fluorinated (-111) surface of monoclinic ZrO2 with 18.0 F atoms per nm², reaction Zr* + 4 F* + 4 Hhfac(g) → Zr vacancy + Zr(hfac)4(g) + 4 HF(g) at a top Zr atom (originally bonded to 6 F; already out on the surface, 6.4 Å from its lattice site), restructured surface, 1.33 nm² supercell | HSE06-D3(BJ)//r2SCAN+rVV10 (remark: r2SCAN+rVV10 missed its lab check on which materials etch; the last uptake includes an O atom's return to its site; the surface has many rebuilt forms, and lower ones may exist; the surface is metastable, as it has a lower form) | ΔE_rxn per atom removed (overall reaction) 2.05 eV
the reaction Zr(N(CH3)2)4* + H* → Zr(N(CH3)2)3* + HN(CH3)2* on Al-terminated D023-ZrAl3(110) | RPBE//rev-vdW-DF2 (remark: this method puts whole depositions too far uphill) | ΔE_rxn (species adsorbed separately) -0.83 eV
MgAl2O4 spinel (Fd-3m), Ag replacing Mg (Ag_Mg) | DD-RSH-CAM | Ag–O nearest-neighbour bond length for charge -1 2.13 Å | distance of the Ag atom from the lattice site, charge -1 0.00 Å
amorphous mixed oxide of indium, gallium and zinc in the atomic proportions 3:1:1, O atom (neighbours Ga at 1.82 Å (which has 4 O), In at 2.09 Å (6 O), In at 2.09 Å (5 O)), melt-quench model no. 7, without defects, 1 eV smearing, energy calibration from the experimental ZnO peak position | r2SCAN with a full core hole (remark: such values missed their lab check; a learned potential made the glass) | oxygen K-edge XAS onset (0.25 Mb cross-section threshold) 532.06 eV | O K-edge XAS centroid (528–548 eV) 538.53 eV | location of the 1st of 2 maxima in the O K-edge absorption cross-section 533.8 eV | energy position of oxygen K-edge XANES peak 2 of 2 538.6 eV
Al(acac)I2 on the Al-terminated NiAl(100) surface, acac: acetylacetonate | detailed balance with unit sticking on RPBE//rev-vdW-DF2 (remark: the same calculation in rev-vdW-DF2 missed its lab check on binding energies) | log10 of the desorption rate constant in s⁻¹ at 200 °C 1.4 | log10 of the desorption rate constant in s⁻¹ at 300 °C 4.5 | log10 of the desorption rate constant in s⁻¹ at 400 °C 6.7
In2O3 (Ia-3), bixbyite, sheared along [100] on (011) planes, other stresses held at zero | PBEsol (remark: the same calculation in r2SCAN missed its lab check; earlier instabilities weren't tested) | τ_ideal (true shear stress, first peak) 12.1 GPa
monoclinic HfO2 (P21/c), Si on Hf's site next to interstitial Cu, charge +3 | r2SCAN | avg. Bader charge (2 O sites, 1.3 Å from defect center) -1.27 e | Bader effective charge of an individual O atom at a distance of 2.2 Å from the defect center -1.33 e | Bader effective charge of an individual O atom at a distance of 2.5 Å from the defect center -1.49 e | Bader effective charge of an individual O atom at a distance of 2.6 Å from the defect center -1.46 e | Bader effective charge of an individual O atom at a distance of 2.7 Å from the defect center -1.49 e | avg. Bader charge (2 O sites, 2.9 Å from defect center) -1.18 e
normally bonded Ge-Ge pair close to the interface in GeO2-on-Ge(001) model 2, 0.0 Å into the Ge from interface 1, total charge +1, reaction: Ge-H-Ge → Ge-Ge + H on a nearby anion | r2SCAN (remark: one path at one site in one model; not checked against measurements) | Ea,fwd 1.30 eV
H–Si(100)(2×1) with one Si–H bond per dimer atom, gain peak (mostly the antisymmetric deformation of CH3 bonded to C; the lower in wavenumber of 2 such) in the infrared difference spectrum (after less before, reacting groups only, field normal to the surface, 20 cm-1 line width) of the step Si-H* + Hf(NEt2)4 → Si-Hf(NEt2)3* + HNEt2, cell area 1.2 nm² | r2SCAN+rVV10 (remark: not checked against measurements; the product may have lower forms) | increase in IIR per cell, reported as one line of the same peak amplitude 10 km/mol
Ge(100)(2×1) with 0.5 ML OH and 0.5 ML H paired on each dimer, with OH confined to one side of the row, Si atom (in Cl5Si2; bonded to 3 Cl and Si) of the adsorbed product of the step O-H* + Si2Cl6 → O-Si(SiCl3)Cl2* + HCl (SiCl3 = trichlorosilyl), surface coverage 0.78 nm⁻² | PBEsol ΔSCF on r2SCAN+rVV10 geometries (remark: not checked against measurements; the product may have lower forms) | Si 2p3/2 XPS chemical shift referenced to the Si atom bonded to Si and 3 Cl in the free Si2Cl6 molecule -1.33 eV
anatase TiO2 with 1 Ga for Ti and 1 V for Ti in 16 formula units, lowest arrangement found, stress-free, space group P1, the ideal anatase cell's axes a ≤ b, single domain at 0 K and fixed strain | r2SCAN+rVV10 with PBEsol's Born charges and ε∞ (remark: this method missed its lab check; the cell is polar, so this may be a frozen ferroelectric's response) | orientationally averaged static dielectric constant 44.1 | zero-frequency relative permittivity along a 53.1 | static permittivity εb 47.9 | static permittivity parallel to the c axis 31.2
amorphous InGaZnO4 with 6.9 OH per nm², Si atom (bonded to 2 H and 2 N, and to O of the surface) of intact adsorbed SiH2(NHtBu)2, coverage 0.43 per nm² | r2SCAN on r2SCAN+rVV10 geometries (remark: one small patch, and a learned potential made the glass; the surface is metastable, as it has a lower form; a bond of the surface opens) | Q_Bader of Si (ground state) 2.97 e | QTAIM charge of Si in the presence of the core hole, including the hole's charge 2.56 e | core-hole-induced increase in the adsorbate's Bader electron count (overestimates CT) 0.31